## ordered In0.5Ga0.5S0.5Se0.5 (space group #156), 2D sheet, 2-layer-thick film
r²SCAN+D3(BJ) results
calculated E_g: 1.53 eV